Computed values

tetragonal Ba₂CuScO₄ (barium copper scandium oxide) (#123), neutral oxygen vacancy
functional: r2SCAN with the RPA's correction
RPA-corrected E_f(V_O): 4.99 eV